Simulation summary

monoclinic HfO2 (P21/c), C on O's site next to Nb on Hf's site, charge 0, spin 1/2, on the O site with 4 Hf at a mean 2.20 Å, about C1 symmetry, nucleus: Hf with 6 O at 2.03 to 2.28 Å and 1 C at 2.26 Å, 2.26 Å from the atom with the most spin; DD-PBE0 on HSE06 geometries (remark: this charge is never the stable one); N↑ − N↓ in the atom's Voronoi cell: 0.022 electrons